RPBE//rev-vdW-DF2 run on the reaction Al(C2H5)* + H* → Al* + C2H6* on Al/Rh-terminated RhAl(110) (remark: this method puts whole depositions too far uphill) finished: reaction energy relative to isolated adsorbed species, without coadsorbate interactions = 0.69 eV
rev-vdW-DF2 run on reaction Rh(cyclo[CCH2CH2CHCHCH2CH2CH])(acac)* → Rh(acac)* + cyclo[CCH2CH2CHCHCH2CH2CH]* on Rh(211), acac: acetylacetonate (remark: this method puts whole depositions too far uphill) finished: reaction energy relative to isolated adsorbed species, without coadsorbate interactions = -0.37 eV
optB88-vdW//rev-vdW-DF2 run on reaction Ir(EtCp)(cod)* + O* → Ir(EtCp)* + cyclo[CH(O)CH2CH2CHCHCH2CH2CH]* on Ir(111), cod: 1,5-cyclooctadiene (remark: this method puts whole depositions too far uphill) finished: reaction energy relative to isolated adsorbed species, without coadsorbate interactions = -1.76 eV
rev-vdW-DF2//r2SCAN+rVV10 run on hydroxylated monoclinic HfO2(-111) surface with terminal and bridging OH densities of 2.3 and 2.3 nm⁻², respectively, reaction O-H* + O-Hf(C5H5)(NMe2)2* → (O)2Hf(C5H5)(NMe2)* + HNMe2 (later ligand exchange; following O-H* + HfCp(NMe2)3 → O-Hf(C5H5)(NMe2)2* + HNMe2; the grafted Hf is bonded to two O of the surface), lateral cell area of 1.31 nm² (remark: not checked against measurements) finished: ΔE to the non-interacting products (reaction energy) = 0.77 eV, ΔEr to the adsorbed product state, prior to desorption = 0.26 eV, desorption energy E_des (gaseous product) = 0.51 eV
r2SCAN+rVV10//rev-vdW-DF2 run on dissociation of adsorbed CH3CH2CHCH2 into adsorbed CH3CHCHCH2 and H on Ru(10-15) (remark: not checked against measurements) finished: reaction energy relative to isolated adsorbed species, without coadsorbate interactions = -0.61 eV
rev-vdW-DF2 run on the reaction CH3CH* → CH3C* + H* on Si-terminated hexagonal MoSi2(10-11) (remark: not checked against measurements) finished: reaction energy relative to isolated adsorbed species, without coadsorbate interactions = 0.22 eV
RPBE//r2SCAN+rVV10 run on adsorbate-free Si(001)-(2×1), reaction PH3(g) → PH2* + H* (dissociative adsorption; PH2 goes to the Si atom and H to the P atom) at the two atoms of one dimer (bare Si and bare P), lateral cell area of 2.36 nm² (remark: not checked against measurements) finished: product energy referenced to the separated reactants = -1.00 eV
optB88-vdW//rev-vdW-DF2 run on isomerization of the cyclic adsorbate cyclo[CCCHCHCH]* to ring-opened CCHCHCHC* on Mo(110) (remark: not checked against measurements) finished: reaction energy relative to isolated adsorbed species, without coadsorbate interactions = -0.48 eV
ωB97M-V//r2SCAN+rVV10 with a CCSD(T) cluster correction run on (101) face of α-cristobalite (SiO2) bearing 4.9 OCH3 groups per square nanometer, reaction OMe* + SiMe3(NMe2) → NMe2* + SiMe3(OMe) (SiMe3(NMe2) = (dimethylamino)trimethylsilane), slab cell with a surface area of 1.63 nm² (remark: not checked against measurements) finished: reaction energy with the products still adsorbed, referenced to the separated reactants = -0.46 eV, reaction energy from the separated reactants to the separated products = 0.03 eV, desorption energy E_des of the gas-phase product = 0.50 eV
r2SCAN+rVV10 run on amorphous Al2O3 surface with an OH density of 7.2 nm⁻², reaction AlMe2(OiPr) → AlC5H13O(H)* (in which the surface's O-H bond parts, with what it took from the surface in brackets; AlMe2(OiPr) = isopropoxodimethylaluminium), slab cell with a surface area of 1.11 nm² (remark: not checked against measurements; one patch of a glass that a learned potential made; the slab has a lower form) finished: reaction energy with the products still adsorbed, referenced to the separated reactants = -2.57 eV
HSE06-D3(BJ)//r2SCAN+rVV10 run on otherwise H-covered Ge0.875Sn0.125(001)-2×1, strained to the lattice of Ge (−1.9%), reaction Cl* + H* → HCl(g) (recombinative desorption) at neighbouring atoms of two dimers in one row (Ge-Cl and Ge-H), 2.56 nm² cell (remark: not checked against measurements; one random arrangement of the alloy) finished: ΔE to the non-interacting products (reaction energy) = 2.16 eV, ΔEr to the adsorbed product state, prior to desorption = 1.97 eV, desorption energy E_des (gaseous product) = 0.19 eV
PBE0-D3(BJ) on r2SCAN+rVV10 geometries run on HfSiO4 with an amorphous structure, reaction Si-O + H2 → Si-H + H-O of one molecule with one Si-O bond, at one 1.62 Å bond of the attacked SiO4 unit, selected for low transition-state energy, the leaving O bound to 1 Si and 2 Hf at 98° and 155° from the bond (remark: the same calculation in r2SCAN+rVV10 missed its lab check on reaction energies; a learned potential made the glass; other bonds change too; the search is unsure in glasses with a metal; the attacked bond doesn't fully break) finished: overall reaction energy from the free gas molecule and guest-free glass to the product (negative if downhill) = 0.65 eV
ωB97M-V//r2SCAN+rVV10 with a CCSD(T) cluster correction run on H/Ge(111), reaction SiHSiH3(g) + H* → SiH2(SiH3)* (insertion in a surface bond) at a surface Ge atom, lateral cell area of 1.25 nm² (remark: not checked against measurements; a structure isn't fully relaxed) finished: product energy referenced to the separated reactants = -3.02 eV
RPBE//rev-vdW-DF2 run on reaction Si2H6* + Br* → SiH3SiH2* + HBr* on Si/Ti-terminated C54-TiSi2(131) (axes a < b < c) (remark: not checked against measurements; an adsorbate has partly split) finished: reaction energy relative to isolated adsorbed species, without coadsorbate interactions = 1.56 eV
rev-vdW-DF2 run on cleavage of hydrogen from surface-bound CH3OH, with CH2OH and H both staying adsorbed, on Al3Ti(110) terminated by aluminum (remark: not checked against measurements) finished: reaction energy relative to isolated adsorbed species, without coadsorbate interactions = 0.35 eV
RPBE//rev-vdW-DF2 run on the reaction Ta(CH3O)3(NH)* → Ta(CH3O)2(NH)* + CH3O* on N-terminated ε-TaN(10-11) (remark: this method puts whole depositions too far uphill) finished: reaction energy relative to isolated adsorbed species, without coadsorbate interactions = -1.01 eV
optB88-vdW//rev-vdW-DF2 run on reaction AlCpI* → Al(Cp)* + I* on Al-terminated γ-TiAl(110) (remark: this method puts whole depositions too far uphill) finished: reaction energy relative to isolated adsorbed species, without coadsorbate interactions = 0.13 eV
r2SCAN+rVV10//rev-vdW-DF2 run on reaction HCN* → CN* + H* on Si-terminated ZrSi2(021) (axes c < a < b) (remark: not checked against measurements) finished: reaction energy relative to isolated adsorbed species, without coadsorbate interactions = -0.19 eV
RPBE//rev-vdW-DF2 run on the reaction SiCl2CH2CHCH2* → CH2CHCH2* + SiCl2* on Si-terminated PtSi(011) (axes b < a < c) (remark: not checked against measurements) finished: reaction energy relative to isolated adsorbed species, without coadsorbate interactions = 0.17 eV
RPBE//rev-vdW-DF2 run on the reaction CH3CCH2* → CH2CCH2* + H* on Mo/N-terminated β-Mo2N(001) (remark: not checked against measurements) finished: reaction energy relative to isolated adsorbed species, without coadsorbate interactions = -0.33 eV
optB88-vdW//r2SCAN+rVV10 run on bare TiN(100), reaction pyrrole → C4H4N* + H* (by C-H scission, on the surface's metal atoms), 1.16 nm² cell (remark: not checked against measurements) finished: reaction energy with the products still adsorbed, referenced to the separated reactants = 0.05 eV
optB88-vdW//r2SCAN+rVV10 run on amorphous Si3N4 film surface with NH2 and NH site densities of 4.3 and 4.3 nm⁻², respectively, reaction [C2H3O2]* + Mo(NtBu)2(NMe2)2 → NMe2* + [C2H3O2]Mo(NtBu)2(NMe2) (Mo(NtBu)2(NMe2)2 = bis(tert-butylimido)bis(dimethylamido)molybdenum) at a full inhibitor layer of acetic acid (bound by AcOH + NH2* → C2H3O2* + NH3; 4.3 per nm²), less one molecule per cell,, slab cell with a surface area of 1.16 nm² (remark: not checked against measurements; its edge-sharing tetrahedra may be unusually reactive; one patch of a glass that a learned potential made; the slab has a lower form) finished: reaction energy with the products still adsorbed, referenced to the separated reactants = -1.27 eV, reaction energy from the separated reactants to the separated products = -0.31 eV
rev-vdW-DF2//r2SCAN+rVV10 run on clean copper (111) surface, reaction Ru(EtCp)2 → C14H17Ru* + H* (by C-H scission; Ru(EtCp)2 = bis(ethylcyclopentadienyl)ruthenium) at a full inhibitor layer of HCOOH (bound by HCOOH → CHO2* + ½ H2; 6.7 per nm²), less one molecule per cell,, slab cell with a surface area of 1.48 nm² (remark: not checked against measurements) finished: reaction energy with the products still adsorbed, referenced to the separated reactants = 0.84 eV
optB88-vdW//rev-vdW-DF2 run on the reaction C2H5* → C2H4* + H* on Al-terminated Al3Ta(110) (remark: not checked against measurements) finished: reaction energy relative to isolated adsorbed species, without coadsorbate interactions = 0.76 eV
RPBE//r2SCAN+rVV10 run on (100)-(2×1) Si0.5Ge0.5 with one F on each dimer atom, etch step (*Ge)2(*SiF)GeF + F(g) → (*Ge)2GeF2 + *SiF• (F• breaking the Ge-Si dimer bond, from the Ge side), A = 1.22 nm² per surface cell (remark: not checked against measurements; one random arrangement of the alloy) finished: energy of reaction, separated reactants to product = -2.84 eV
RPBE//rev-vdW-DF2 run on the reaction NbI* → Nb* + I* on Si-terminated NbSi2(10-12) (remark: this method puts whole depositions too far uphill; the surface itself rearranges) finished: reaction energy relative to isolated adsorbed species, without coadsorbate interactions = 0.87 eV
r2SCAN+rVV10//rev-vdW-DF2 run on MoO2Cl2* + H* → MoO2Cl* + HCl* on Si-terminated Mo3Si(110) (remark: this method puts whole depositions too far uphill) finished: reaction energy relative to isolated adsorbed species, without coadsorbate interactions = 0.75 eV
rev-vdW-DF2 run on the reaction CH* → C* + H* on Al/Co-terminated CoAl(110) (remark: not checked against measurements) finished: reaction energy relative to isolated adsorbed species, without coadsorbate interactions = 0.03 eV
r2SCAN+rVV10//rev-vdW-DF2 run on reaction Al(hfac)I2* → Al(hfac)I* + I* on Al-terminated θ-CuAl2(001), hfac: hexafluoroacetylacetonate (remark: this method puts whole depositions too far uphill; an adsorbate has partly split) finished: reaction energy relative to isolated adsorbed species, without coadsorbate interactions = -0.28 eV
rev-vdW-DF2 run on reaction SiCH3* → CH3* + Si* on Si-terminated TiSi(210) (axes b < c < a) (remark: not checked against measurements) finished: reaction energy relative to isolated adsorbed species, without coadsorbate interactions = 0.26 eV
r2SCAN+rVV10//rev-vdW-DF2 run on CH3NHCHCH2(a) → CH3NHCCH2(a) + H(a) on CoSi(100)-Co/Si (remark: not checked against measurements; the slab's lower magnetic state isn't used) finished: reaction energy relative to isolated adsorbed species, without coadsorbate interactions = 0.51 eV
rev-vdW-DF2//r2SCAN+rVV10 run on W(110) + 0.9 O nm⁻² (terrace), etch step *WO2 + *O → WO3(g) (the W is an adatom, and takes O from the terrace), A = 1.13 nm² per surface cell (remark: not checked against measurements) finished: ΔEr for forming the separated products = 6.75 eV, reaction energy with the products still adsorbed = 0.89 eV, desorption energy of the product molecule = 5.86 eV, reaction energy to the adsorbed product in its most stable configuration found = 0.76 eV, product desorption energy from the most stable adsorption geometry found = 5.99 eV